DFT results

- amorphous InGaZnO$_{4}$ (a-InGaZnO$_{4}$), O atom (bonded to 2 Ga and 1 Zn at 1.85 to 2.00 Å), defect-free, quenched sample 6: HSE06 on r²SCAN geometries (remark: such values missed their lab check; a learned potential made the glass) ¹⁷O quadrupole coupling constant (C_Q) 4.97 MHz
- α-quartz silicon(IV) oxide, C$_{Si}$–F$_{O}$ center, charge -1, C1 symmetry: PBEsol at r²SCAN's lattice ⟨d(C–O)⟩ over 2 O neighbors of the defect C 1.404 Å, bond length r(F–Si) in the defect centre 1.669 Å